DFT results

1. amorphous B0.9Pr0.1O1.5 on GaN: r2SCAN with hybrid band edges (remark: a learned potential made the glass; this method failed a lab check: barrier for electrons; 4f levels left out) conduction band step from GaN to B$_{0.9}$Pr$_{0.1}$O$_{1.5}$ 4.307 eV
2. film of hexagonal Co(10$\bar{1}$1) on half-Heusler YNiSb(110): r2SCAN+rVV10 with HSE06 band edges (remark: this method failed a lab check: a barrier's change between two metals on one substrate) n-type Schottky barrier 0.13 eV, p-type Schottky barrier 0.27 eV
3. Re(0001) on a LaAlO$_3$(10$\bar{1}$0) substrate: r2SCAN+rVV10 with HSE06 band edges n-type Schottky barrier 1.84 eV
4. film of WC-type MoP(10$\bar{1}$0) on trigonal CaCd$_2$As$_2$(0001): r2SCAN+rVV10 with HSE06 band edges (remark: this method failed a lab check: a barrier's change between two metals on one substrate) n-type Schottky barrier 0.90 eV, p-type Schottky barrier 0.00 eV
5. film of tetragonal TaAs(101) on monoclinic V$_2$O$_5$(001): r2SCAN+rVV10 with HSE06 band edges (remark: this method failed a lab check: a barrier's change between two metals on one substrate) n-type Schottky barrier 0.29 eV, p-type Schottky barrier 2.54 eV
6. PtSe$_2$ monolayer/ZrSiSe interface: r2SCAN+rVV10 with HSE06 band edges (remark: this method failed a lab check: a barrier's change between two contacts, against spectra) n-type Schottky barrier 0.921 eV, p-type Schottky barrier 0.821 eV
7. film of β-Ta$_2$N(0001) on cubic SrN$_2$O$_6$(111): r2SCAN+rVV10 with HSE06 band edges (remark: this method failed a lab check: a barrier's change between two metals on one substrate) n-type Schottky barrier 0.86 eV, p-type Schottky barrier 4.92 eV
8. Fm-3m PtSn2(110) on F-43m ScPdSb(110): r2SCAN+rVV10 with HSE06 band edges (remark: this method failed a lab check: a barrier's change between two metals on one substrate) n-type Schottky barrier 0.32 eV, p-type Schottky barrier 0.08 eV
9. Al/SiGe(100): r2SCAN with HSE06 band edges n-type Schottky barrier 0.73 eV, p-type Schottky barrier 0.31 eV
10. film of hexagonal Hf(0001) on orthorhombic InVO$_4$(010): r2SCAN+rVV10 with HSE06 band edges (remark: this method failed a lab check: a barrier's change between two metals on one substrate) n-type Schottky barrier 1.23 eV, p-type Schottky barrier 3.42 eV
11. Nb$_2$AlC/AlSb(001): r2SCAN with HSE06 band edges (remark: this method failed its lab check) n-type Schottky barrier 0.58 eV, p-type Schottky barrier 0.99 eV
12. HfIr$_3$/InAlAs$_2$(001): r2SCAN with HSE06 band edges (remark: this method failed its lab check) n-type Schottky barrier 0.75 eV, p-type Schottky barrier 0.61 eV
13. film of trigonal Co$_2$AlSi$_2$(01$\bar{1}$1) on half-Heusler LiAlSi(100): r2SCAN+rVV10 with HSE06 band edges (remark: this method failed a lab check: a barrier's change between two metals on one substrate) n-type Schottky barrier 0.28 eV, p-type Schottky barrier 0.18 eV
14. P63/mmc Cr2AlC(10-10) on Cmc21 BaMgF4(010): r2SCAN+rVV10 with HSE06 band edges (remark: this method failed a lab check: a barrier's change between two metals on one substrate) n-type Schottky barrier 3.64 eV, p-type Schottky barrier 5.83 eV
15. PdSi/Si(100): r2SCAN with HSE06 band edges (remark: this method failed its lab check) n-type Schottky barrier 0.62 eV, p-type Schottky barrier 0.49 eV
16. RuGa/GaAs(100): r2SCAN with HSE06 band edges (remark: this method failed its lab check) n-type Schottky barrier 0.74 eV, p-type Schottky barrier 0.48 eV